orthorhombic beryllium aluminate [Imma] by QSGW -> calculated VBM–CBM gap 9.7 eV [experimental value: BeAl2O4 (chrysoberyl, Pnma): band gap 9.0 eV (single crystal)]
tetragonal La2MgNi2 [P4/mbm] by r2SCAN -> D_calc 6.15 g/cm^3, formation energy ΔE_cp relative to the most competing phases -6 meV/atom, cohesive energy E_c 4.02 eV per atom, D(E_F) 0.70 per eV per atom